Compound & Theory & Remark & Result \\
\hline
Hf$_5$Ga$_3$/ZnS(001) stack & r2SCAN meta-GGA & - & interface energy 0.10 J/m² \\
Fdd2 Y3Ge5(001) on Pm-3m HoMg(110) & r2SCAN+rVV10 & - & work of separation 2.30 J/m²; shortest distance across 2.61 Å; contact potential 0.62 eV \\
Ni$_2$Si/Si(110) stack, with Sb segregation & r2SCAN meta-GGA & - & interface energy 1.10 J/m² \\
Ni$_3$Ge/c-BN(001) stack & r2SCAN meta-GGA & - & interface energy 4.08 J/m² \\
YIr/ZnO(0001) stack & r2SCAN meta-GGA & - & interface energy -2.07 J/m² \\
interface between Ir$_3$Cd and a-ZrO$_2$ & r2SCAN with HSE06 band edges & a learned potential made the glass; doubtful & hole barrier 3.726 eV \\
GeO$_2$(10$\bar{1}$1) (P3$_1$21) deposited on YAlO$_3$(100) (Pnma) & r2SCAN+rVV10 & - & work of separation 1.67 J/m²; shortest distance across 1.82 Å; interface dipole 1.33 eV \\
MgTe$_2$(110) (Pa$\bar{3}$) deposited on YAlO$_3$(100) (Pnma) & r2SCAN+rVV10 & - & work of separation 1.11 J/m²; shortest distance across 2.06 Å; interface dipole 1.44 eV \\
a-Zn$_{0.8}$Mg$_{0.2}$O/GaN heterojunction & r2SCAN with hybrid band edges & a learned potential made the glass & hole barrier 0.577 eV \\
Sr$_3$P$_4$(100) (Fdd2) covered by InGaO$_3$(0001) (P6$_3$/mmc) & r2SCAN+rVV10 with HSE06 band edges & - & valence offset (film less substrate) -3.06 eV; conduction offset (film less substrate) -1.26 eV \\
BaMg$_2$As$_2$(0001) (P$\bar{3}$m1) covered by BaZnOS(010) (Cmcm) & r2SCAN+rVV10 with HSE06 band edges & - & valence offset (film less substrate) -2.22 eV; conduction offset (film less substrate) -0.42 eV \\
crystalline Ti3AlN4 on amorphous Al2O3 with 4.5 O/nm² between them & r2SCAN meta-GGA & a learned potential made the glass; this method failed its lab check & effective work function 5.180 eV \\
HfSSe/W$_{0.5}$Mo$_{0.5}$Se$_2$ vdW heterojunction & r2SCAN+rVV10 with HSE06 band edges & - & electron barrier from the lower sheet into the upper -1.078 eV \\
Tl(10$\bar{1}$0)/1L-WSSe (S side down) & r2SCAN+rVV10 with HSE06 band edges & this method failed a lab check: a barrier's change between two contacts, against spectra & electron barrier 0.236 eV; hole barrier 1.694 eV \\
BaTiO$_3$(100) (Amm2) deposited on SrSnO$_3$(010) (Pnma) & r2SCAN+rVV10 & - & work of separation 2.97 J/m²; shortest distance across 1.92 Å; interface dipole 2.55 eV \\
interface between crystalline Cu and a-HfO$_2$, interfacial oxygen 7 nm⁻² & r2SCAN with HSE06 band edges & a learned potential made the glass; doubtful & hole barrier 2.326 eV \\